formula	space group	system	method	remark	result
La₂YCu₃O₆	C2/m	-	HSE06 hybrid DFT	-	calculated min. direct gap 3.955 eV
SrSb₄O₆Br₂	I4/mmm	ε_biax = +0.75% in the (001) plane	HISS+SOC	-	calculated min. direct gap 1.875 eV
Be₂BO₃H	R3̄c	ε_biax = +3% in the (0001) plane	DFT-LDA	-	calculated min. direct gap 5.705 eV
C₇H₈S	P2₁	ε_biax = +2.4% in the (010) plane	HSE06+D3(BJ)	-	calculated min. direct gap 4.686 eV; directionally averaged hole effective mass (harmonic mean) 5.752 mₑ
Ge3H12AlN	R3m	-	GW (G0W0 from HSE06)	-	calculated min. direct gap 7.193 eV
BaCaPH	P6₃mc	-	DD-RSH-CAM	-	calculated min. direct gap 2.844 eV
C₁₆H₃₀Si₂	P1̄	pressure: 1 GPa	rVV10	-	calculated min. direct gap 3.585 eV
AgP₃O₈	C2/m	-	DD-r2SCANH	-	calculated min. direct gap 6.790 eV; median optical transition energy E_med 16.50 eV
PbGe2Cl6	C2/m	-1% uniaxial strain along [100]	rev-vdW-DF2	-	calculated min. direct gap 2.736 eV
KTaO₂	R3m	-	DD-r2SCANH	-	calculated min. direct gap 2.773 eV
C₂H₇N₃Se₂	P1̄	-	r2SCAN meta-GGA	-	calculated min. direct gap 1.238 eV
BaCa₅O₆	C2/m	ε_biax = +1.5% in the (001) plane	r2SCAN meta-GGA	-	calculated min. direct gap 3.784 eV
POCl₃	Pmn2₁	pressure: 4.5 GPa	OFR2	-	calculated min. direct gap 4.809 eV
CdMg₃Zn₄Se₈	P3m1	-	CAM-B3LYP+SOC	-	calculated min. direct gap 4.598 eV
C₁₆H₂₈N₂O₂Zn	C2	-	DSH	-	calculated min. direct gap 5.802 eV
K₂SnSeTe	P2₁/m	-	HSE06 hybrid DFT	-	calculated min. direct gap 1.575 eV; median optical transition energy E_med 3.857 eV
C₁₄H₁₄N₄O₆	P1̄	pressure: 6 GPa	GW (G0W0 from PBE)	-	calculated min. direct gap 4.231 eV
Li₅SbO₅	C2/m	at the lattice parameters of Li₅BiO₅	SCAN	-	calculated min. direct gap 3.664 eV
carbon diselenide	Pna2₁	-	GW (G0W0 from HSE06)	-	calculated min. direct gap 4.457 eV
SbS	P3̄m1	-	HISS+SOC	doubtful: the k-points may have missed a band edge, or a crossing of bands	calculated min. direct gap 0.160 eV
As₃N₅	C2/c	pressure: 5 GPa	HSE12	-	calculated min. direct gap 4.118 eV
antimony selenide bromide	P6₃mc	-	GW (G0W0 from PBE)	-	calculated min. direct gap 1.432 eV
stannite Cu2CdSiTe4	I-42m	+2.4% biaxial strain in the (110) plane, other dimensions held	revPBE0	-	calculated min. direct gap 1.752 eV
Sn3S2Se4	P-3m1	P-3m1 order with 33% unlike pairs	SCAN	-	calculated min. direct gap 1.169 eV